Calculated properties

Formula & System & Method & Remark & Result \\
\hline
one hydrogen atom at an oxygen vacancy site in amorphous InGaZnO$_4$ with a low density of 4.75 g/cm³ & mean over sites & HSE06 (relaxed in HSE06) & a learned potential made the glass; not checked against measurements; leaves out levels buried in the valence band, so may be too shallow; some of its traps are shallow in r2SCAN, and may ionise in a larger cell & filled Kohn-Sham defect level relative to the conduction band minimum, charge -1 -0.90 eV \\
SnO$_2$ (P42/mnm) doped on the Sn site at an atomic ratio Ce/(Ce + Sn) = 3.12% (8.6×10²⁰ cm⁻³) & periodic array of neutral dopants, at the undoped r2SCAN lattice, no spin-orbit coupling & LAK on r²SCAN geometries & not checked against measurements & host-core-aligned shift of the valence band maximum (VBM) with doping -0.008 eV; unfolded spectral weight of the valence band maximum 99 %; Ce contribution to the valence band maximum 0.0 %; doping-induced conduction band edge shift (aligned at the host cores) 0.179 eV; Bloch character retained by the conduction band edge 92 %; CBM weight on Ce 0.2 % \\
single N-for-O substitution in an amorphous oxide with cation composition In:Ga:Zn = 1:4:1 & at an O site originally bonded to Ga at 1.88 Å, Ga at 1.89 Å, Ga at 2.00 Å, Fermi level at the conduction band minimum, against ½N2 and ½O2 & HISS & a learned potential made the glass; not checked against measurements, and a related check on crystals missed; one site in one model; may include the glass's own relaxation & formation energy in charge state -1 3.24 eV \\
MoO2Cl2 adsorbed on Si(100)-(2×1), with one NH2 and one H on each dimer, and every NH2 on the same side of the row & coverage 0.85 per nm², intact & r²SCAN+rVV10 & at best metastable, as a reacted form is lower in r2SCAN+rVV10 & surface deformation energy 0.31 eV; adsorbate distortion energy 0.96 eV; interaction energy of adsorbate and substrate frozen in their adsorbed geometries -2.50 eV; E$_{ads}$,nl (nonlocal dispersion part of the adsorption energy) -0.35 eV; ΔE$_{ZPE}$ on adsorption 0.02 eV; maximum harmonic frequency of the adsorbate 998 cm⁻¹ \\
hydroxylated (0001) slab of hexagonal La$_2$O$_3$ (OH coverage: 10.0 nm⁻²) & N atom (in C4H12HfN2; bonded to 2 C and Hf; one of 2 alike) of the adsorbed product of the step O-H* + O-Hf(NMe2)3* → (O)2Hf(NMe2)2* + HNMe2 (earlier: Hf(NMe2)4 binds at O-H and loses NMe2 as HNMe2), coverage 0.83 per nm² & HSE06 ΔSCF on r²SCAN+rVV10 geometries & not checked against measurements; one of several forms of this termination; the surface is metastable, as it has a lower form; the product may have lower forms; a little less sure, as it converged slowly & N 1s XPS peak shift in binding energy, with N bonded to 2 C and one Hf in vapor-phase Hf(NMe2)4 set to zero -2.00 eV \\
the gas-phase dissociative ionization e⁻ + WCl5(NEtMe) → WCl5 + NEtMe⁺ (rearranged) + 2 e⁻ & - & ωB97M-V//ωB97X-D3(BJ) & not checked against measurements & 0 K thermochemical threshold energy 7.12 eV \\
reaction Ru(C2H5)Cp(CO)2* → Ru(C2H5)(CO)2* + (Cp)* on Ru(0001) precovered with 7.5 NH per nm² & 1.59 nm² cell & harmonic transition-state theory on RPBE//rev-vdW-DF2 & may be too fast, as any rise to the separated fragments isn't counted & common logarithm of the reaction probability per surface collision from the gas phase at 300 °C, layer blocking not included -23.2 \\
CH$_3$OH* dissociation to CH$_3$* and OH* on the silicon-terminated (021) surface of C49-phase TiSi$_2$ (a < c < b setting) & - & rev-vdW-DF2 & a structure isn't fully relaxed; a lower path, on which other bonds change too, may exist & C–O distance in the transition state, breaking bond 2.17 Å; absolute value of the transition-state imaginary frequency, frozen slab 176 cm⁻¹; q$_{Bader}$(ads) at the TS -0.60 e; zero-point energy correction to the forward activation energy -0.15 eV \\
H at an interstitial site in amorphous In-Ga-Zn oxide (In:Ga:Zn = 2:3:1 at. ratio) & mean over sites & r²SCAN & a learned potential made the glass; not checked against measurements; leaves out levels buried in the valence band, so may be too shallow; some of its traps are shallow in r2SCAN, and may ionise in a larger cell & filled Kohn-Sham defect level relative to the conduction band minimum (charge -1, as a hydroxyl beside two trapped electrons) -0.43 eV \\
the gas-phase dissociative ionization e⁻ + Hf(OtBu)3 → Hf(OtBu)2 + OtBu⁺ (rearranged) + 2 e⁻ & - & r²SCAN-D4//ωB97X-D3(BJ) & not checked against measurements & 0 K thermochemical threshold energy 11.22 eV \\
gas-phase ion-pair formation e⁻ + InMe2(tBu) → InMe(tBu)⁺ + CH3⁻ + e⁻ & - & ωB97M-V//ωB97X-D3(BJ) & not checked against measurements & 0 K thermochemical threshold energy 8.29 eV \\
ligand-exchange pathway from MoOCl$_3$ + SiH$_2$I$_2$ to MoOCl$_2$I + SiH$_2$ClI in the gas phase & - & ωB97X-D3(BJ) & - & change in entropy from reactants to products at 298 K and 1 bar 1.7 J/(mol K); ΔZPE of reaction 1.0 kJ/mol \\
isolated system of one neutral sodium atom and one neutral rhenium atom & lowest electronic state found, head-on collision, by centre-of-mass energy & scalar-relativistic Hartree-Fock & not checked against measurements; lacks spin-orbit coupling, which matters here & distance of closest approach at 1 eV 2.493 Å; distance of closest approach at 3 eV 2.105 Å; distance of closest approach at 10 eV 1.649 Å; distance of closest approach at 30 eV 1.316 Å; distance of closest approach at 100 eV 1.003 Å \\
aqueous oxidation of the Si-Si bond of SiH(OSiH3)(SiH3)-SiH3 (a cluster model of silicon's native oxide) by H2O2 & 3 further explicit waters, etchant at 1 mol/L, multistep oxidation & r²SCAN-D4/SMD//B3LYP-D4 & this method missed its lab check; in ωB97M-V/SMD it lies below a neighboring minimum, so is no barrier from that side & G$_{rel}$ of the 1st TS (Si–O formation with 2-fold H transfer, 25 °C, separated reactants as reference) 56.9 kJ/mol \\
α-quartz SiO$_2$ & $\mathrm{N_{O}}$–$\mathrm{H_{i}}$ pair, charge +1, spin 1/2, about C1 symmetry, nucleus: O with 2 Si at 1.59 to 1.63 Å, 2.64 Å from the atom with the most spin & HSE & - & isotropic hyperfine parameter a for ¹⁷O -9.25 MHz; anisotropic ¹⁷O hyperfine coupling constant b (A∥ = a + 2b) -6.39 MHz; ¹⁷O quadrupolar coupling constant C$_Q$ -5.04 MHz; asymmetry of the EFG tensor 0.17; spin-up minus spin-down electron count in the atom's Voronoi cell 0.034 electrons; s contribution to the site's PAW-sphere spin magnetisation 0.001 electrons \\
amorphous Si3N4 with 4.3 NH2 and 4.3 NH per nm² & reaction [C5H7O2]* + Mo(NtBu)2(NMe2)2 → NMe2* + [C5H7O2]Mo(NtBu)2(NMe2) (Mo(NtBu)2(NMe2)2 = bis(tert-butylimido)bis(dimethylamido)molybdenum) at a full inhibitor layer of acetylacetone (enol) (bound by Hacac + NH2* → C5H7O2* + NH3; 3.4 per nm²), 1.16 nm² cell & HSE06-D3(BJ)//r²SCAN+rVV10 & not checked against measurements; crowded by its periodic images; from a constrained structure, not a true saddle; its edge-sharing tetrahedra may be unusually reactive; one patch of a glass that a learned potential made; the slab has a lower form & activation barrier from the adsorbed state 5.92 eV \\